Simulation summary

Q: What does r2SCAN+rVV10 give for F4̄3m zinc telluride (110) on I4̄2d copper aluminum ditelluride (110)?
A: The work of separation W_sep is 0.94 J/m^2, the shortest cross-interface distance d_min is 2.54 Å and the interface dipole energy is -0.14 eV.